DFT results

When BaSnO3 (space group I4/mcm) is calculated with DFT (PBE), the lattice parameter along the a axis is 5.905 angstrom, the c is 8.351 angstrom, the volumetric mass density is 6.934 g/cm³, the average nearest-neighbor distance ⟨dNN⟩ is 2.260 angstrom and the average bond length from Ba to its 8 closest atoms is 2.951 angstrom. In experiments on BaSnO3 (cubic, Pm-3m), the density is 7.24 g/cm³ (298 K).
When Sn2CuAu (space group P-3m1) is calculated with DFT (PBE), the density of states within about 0.4 eV of the Fermi energy is 0.378 states/eV per atom.
When Sr4H7F (space group P-43m) is calculated with PET-MAD-S 1.6 (machine-learned potential), the transverse elastic wave velocity in the polycrystal is 3.175 km s⁻¹ and the Debye temperature from elastic wave velocities is 409.6 K.
When the (010) surface of Ge2BiSbTe5 (space group Cm) (6.2 Å film) is calculated with DFT (PBE), the surface formation energy is 0.08 J/m^2.
We ran DFT (PBEsol) on Cl substituting for Te (Cl_Te) in cinnabar HgTe (1 in 12) and found that its lattice parameter along the a axis is 4.436 angstrom, its c is 10.30 angstrom, its average distance from the impurity site to the 4 nearest atoms is 3.054 angstrom and its ΔV_atom/V_atom is -1.428 %.
We ran PBE+U on the brookite TiO2 (010) surface (4.6 Å film) (remark: doubtful: it includes the strain energy of another functional's geometry) and found that its surface formation energy is 1.05 J/m^2. As measured, TiO2 (brookite, Pbca) has a mean surface energy of 1 J/m² (calorimetry).
When the Al5PAs3Sb (11-20) surface (space group R3m) (6.1 Å film) is calculated with r2SCAN meta-GGA, the surface formation energy is 0.83 J/m^2.
We ran DFT (PBE) on ordered InP0.5As0.5 (space group I-42d) (remark: without LO-TO splitting) and found that its maximum zone-center phonon frequency (no LO-TO splitting) is 301 cm⁻¹.
When ordered Rb0.5Na0.5O3 (space group I222) is calculated with PBE+D3(BJ) (remark: doubtful: it includes the strain energy of another functional's geometry), the formation energy per atom is -0.58 eV per atom.
When the cotunnite-type BaI2 (010) surface (5.4 Å film) is calculated with DFT (PBE), the calculated energy gap is 4.18 eV.
We ran PET-OMat-S (machine-learned potential) on the TlAlPAs (010) surface (space group Pm) (18.7 Å film) and found that its surface formation energy is 0.40 J/m^2.
When the VMoN2 (10-10) surface (space group P-3m1) (7.3 Å film) is calculated with DFT (PBE), the surface formation energy is 2.06 J/m^2.